| compound | symmetry | system | functional | remark | total magnetic moment per atom [Bohr magnetons per atom] |
|---|---|---|---|---|---|
| MnZrTe4 | P-3m1, trigonal | at the lattice parameters of TiMnTe4 | r²SCAN+rVV10 | - | 0.51 |
| ReV2S4Se2 | P3m1, trigonal | at the lattice parameters of Ta2ReS4Se2 | r²SCAN+D3(BJ) | - | 0.32 |
| Ni7Ag | Fm-3m | - | DFT (PBEsol) | - | 0.49 |
| PdMn | P4/mmm, tetragonal | - | PBEsol+SOC | not the ground state | 2.18 |